gaseous V(vinyl)Cl3⁺, triplet, rearranged, cation of: trichloro(vinyl)vanadium by ωB97X-D3(BJ) -> Hirshfeld charge of the vanadium atom 0.47 e, lowest Cl Hirshfeld atomic charge -0.05 e, most positive Cl net atomic charge by Hirshfeld partitioning 0.25 e, V Hirshfeld spin population 1.86, lowest spin population on an individual chlorine atom from Hirshfeld analysis 0.02, maximum Hirshfeld Nα − Nβ on one Cl atom 0.04
gaseous VO(NH2)⁻, quartet, anion of: amidooxovanadium by ωB97X-D3(BJ) -> Hirshfeld charge of the vanadium atom -0.11 e, Hirshfeld charge of the oxygen atom -0.55 e, Hirshfeld group charge q(NH2) of the amido ligand -0.34 e, V Hirshfeld spin population 3.03, O Hirshfeld spin population -0.08, Hirshfeld spin population on the NH2 ligand 0.05